Calculated properties

Ga on Zr's site next to Hf on Zr's site in monoclinic ZrO2 in P21/c (charge 0, spin 1/2, about C1 symmetry) was studied in DD-PBE0 on HSE06 geometries (remark: a lower, rearranged state exists), where its total spin population on the Ga atoms equals -0.01 electrons, its total spin population on the Hf atoms equals 0.00 electrons, its total spin population on the O atoms equals 1.03 electrons and its total spin population on the Zr atoms equals -0.03 electrons.